Crystal	Symmetry	System	Functional	Remark	Result
Fe9ReGe8	Cmmm	close pair	HSE	doubtful: it includes the strain energy of another functional's geometry	E_int of the pair (< 0 for attraction) -0.875 eV
Rh3Si(1 0 1) surface	I4/mcm	t_film = 4.3 Å	r²SCAN	-	mean NN distance 2.370 angstrom; vertical distance between the film's topmost and bottommost nuclei 2.442 angstrom; shortest interatomic distance 2.336 angstrom